DFT results

V₅C₂(111̄) surface (C2/m) / r2SCAN / WF 3.49 eV
Zr4Zn2O (C2/m), (20-3) surface / PBEsol / WF 3.66 eV